Q: What does PBEsol on HSE06 geometries give for calcium replacing gallium next to silicon replacing gallium (Ca_Ga–Si_Ga) in beta-gallium oxide (charge +1, spin 1/2, on the Ga site with 4 O at a mean 1.84 Å and the Ga site with 6 O at a mean 2.00 Å, about C1 symmetry, nucleus: Ga with 6 O at 1.93 to 2.06 Å, 2.06 Å from the atom with the most spin) (remark: the isotropic part lacks core polarization)?
A: The gallium-69 contact hyperfine constant is -38.4 MHz and the anisotropic part (A∥ − a_iso)/2 of the ⁶⁹Ga hyperfine interaction is -0.32 MHz.

Task: estimate the r2SCAN on HSE06 geometries result for beryllium replacing gallium next to a gallium-site vacancy (Be_Ga–V_Ga) in GaN (gallium nitride) (charge -1, spin 3/2, about C1 symmetry, nucleus: Ga with 4 N at 1.93 to 1.95 Å, 3.93 Å from the atom with the most spin) (remark: the isotropic part lacks core polarization; in a test radical the isotropic part was over 25% off the all-electron value).
Answer: gallium-69 contact hyperfine constant -32.9 MHz and anisotropic part (A∥ − a_iso)/2 of the ⁶⁹Ga hyperfine interaction 0.93 MHz

Q: What does DD-PBE0 on HSE06 geometries give for tellurium replacing phosphorus next to a gallium-site vacancy (Te_P–V_Ga) in GaP (gallium phosphide) (charge +1, spin 3/2, about C3v symmetry, nucleus: Ga with 4 P at 2.35 to 2.36 Å, 2.35 Å from the atom with the most spin, mean of 6 alike) (remark: the ground state is unsure; the isotropic part lacks core polarization)?
A: The gallium-69 contact hyperfine constant is -18.4 MHz and the anisotropic part (A∥ − a_iso)/2 of the ⁶⁹Ga hyperfine interaction is 1.08 MHz.

Q: What does PBEsol on HSE06 geometries give for manganese replacing gallium (Mn_Ga) in InGaZnO4 (IGZO) [P2/m] (Ga and Zn ordered in rows, charge -1, spin 5/2, about Cs symmetry, nucleus: Ga with 5 O at 1.84 to 2.22 Å, 3.33 Å from the atom with the most spin, mean of 2 alike) (remark: the isotropic part lacks core polarization)?
A: The gallium-69 contact hyperfine constant is 16.3 MHz and the anisotropic part (A∥ − a_iso)/2 of the ⁶⁹Ga hyperfine interaction is 0.51 MHz.

Task: estimate the PBEsol on HSE06 geometries result for gallium replacing indium next to nitrogen replacing oxygen (Ga_In–N_O) in bixbyite indium oxide [Ia-3] (charge +3, spin 1, on the In site with 6 O at a mean 2.19 Å, about C1 symmetry, nucleus: Ga with 4 O at 1.89 to 1.97 Å and 1 N at 2.06 Å, part of the defect, 2.06 Å from the atom with the most spin) (remark: the ground state is unsure; the isotropic part lacks core polarization).
Answer: gallium-69 contact hyperfine constant 85.2 MHz and anisotropic part (A∥ − a_iso)/2 of the ⁶⁹Ga hyperfine interaction 13.5 MHz

Q: What does PBEsol on HSE06 geometries give for a tantalum interstitial (Ta_i) in GaAs (gallium arsenide) (charge +1, spin 1, about C3v symmetry, nucleus: Ga with 4 As at 2.39 to 2.61 Å and 1 Ta at 2.52 Å, 2.52 Å from the atom with the most spin) (remark: the isotropic part lacks core polarization)?
A: The gallium-69 contact hyperfine constant is -85.9 MHz and the anisotropic part (A∥ − a_iso)/2 of the ⁶⁹Ga hyperfine interaction is 0.36 MHz.

Task: estimate the HSE06 hybrid DFT result for gallium replacing hafnium next to silicon replacing hafnium (Ga_Hf–Si_Hf) in ordered Hf0.5Zr0.5O2 [Pc] (polar orthorhombic phase, Hf and Zr in alternate (001) planes, charge 0, spin 1/2, about C1 symmetry, nucleus: Ga with 4 O at 1.89 to 1.96 Å, part of the defect, 2.89 Å from the atom with the most spin) (remark: a lower, rearranged state exists; the isotropic part lacks core polarization).
Answer: gallium-69 contact hyperfine constant -6.66 MHz and anisotropic part (A∥ − a_iso)/2 of the ⁶⁹Ga hyperfine interaction 0.43 MHz

Task: estimate the PBEsol on HSE06 geometries result for F on C's site next to Ga on Si's site in 4H-SiC [P63mc] (4H polytype, charge +1, spin 1/2, on the hexagonal site of Si and the quasi-cubic site of C, about C1 symmetry, nucleus: Ga with 3 C at 1.94 to 1.95 Å, part of the defect, 3.44 Å from the atom with the most spin) (remark: this charge is never the stable one; the isotropic part lacks core polarization).
Answer: gallium-69 contact hyperfine constant 57.0 MHz and anisotropic part (A∥ − a_iso)/2 of the ⁶⁹Ga hyperfine interaction 22.0 MHz

Task: estimate the PBEsol on HSE06 geometries result for gallium replacing magnesium next to gallium replacing magnesium (Ga_Mg–Ga_Mg) in MgO (magnesium oxide) (charge +1, spin 1/2, about C2v symmetry, nucleus: Ga with 6 O at 2.07 to 2.27 Å, part of the defect and with the most spin) (remark: this charge is never the stable one; the isotropic part lacks core polarization).
Answer: gallium-69 contact hyperfine constant 5949 MHz and anisotropic part (A∥ − a_iso)/2 of the ⁶⁹Ga hyperfine interaction 3.78 MHz

Task: estimate the r2SCAN on HSE06 geometries result for F on O's site next to Ga on Sn's site in rutile SnO2 [P42/mnm] (charge +1, spin 1/2, about Cs symmetry, nucleus: Ga with 5 O at 1.89 to 2.18 Å, part of the defect, 2.18 Å from the atom with the most spin) (remark: the isotropic part lacks core polarization; in a test radical the isotropic part was over 25% off the all-electron value).
Answer: gallium-69 contact hyperfine constant -38.6 MHz and anisotropic part (A∥ − a_iso)/2 of the ⁶⁹Ga hyperfine interaction -1.10 MHz

Task: estimate the PBEsol on HSE06 geometries result for C on N's site next to Ga on Al's site in wurtzite AlN [P63mc] (charge 0, spin 1/2, about C1 symmetry, nucleus: Ga with 1 C at 1.93 Å and 3 N at 1.95 to 1.96 Å, part of the defect, 1.93 Å from the atom with the most spin) (remark: the isotropic part lacks core polarization).
Answer: gallium-69 contact hyperfine constant -85.9 MHz and anisotropic part (A∥ − a_iso)/2 of the ⁶⁹Ga hyperfine interaction 2.61 MHz

Q: What does PBEsol on HSE06 geometries give for gallium replacing aluminum next to silicon replacing aluminum (Ga_Al–Si_Al) in alpha-alumina [R-3c] (charge 0, spin 1/2, about C3 symmetry, nucleus: Ga with 3 O at 1.96 Å, part of the defect and with the most spin) (remark: this charge is never the stable one; the isotropic part lacks core polarization)?
A: The gallium-69 contact hyperfine constant is 7766 MHz and the anisotropic part (A∥ − a_iso)/2 of the ⁶⁹Ga hyperfine interaction is 4.57 MHz.

Task: estimate the r2SCAN on HSE06 geometries result for a substitutional gold atom next to a substitutional gallium atom (Au_Si–Ga_Si) in Si (silicon) (charge 0, spin 1, about C3v symmetry, nucleus: Ga with 3 Si at 2.39 Å and 1 Au at 2.66 Å, part of the defect, 2.66 Å from the atom with the most spin) (remark: the ground state is unsure; the isotropic part lacks core polarization; in a test radical the isotropic part was over 25% off the all-electron value).
Answer: gallium-69 contact hyperfine constant -21.3 MHz and anisotropic part (A∥ − a_iso)/2 of the ⁶⁹Ga hyperfine interaction -1.82 MHz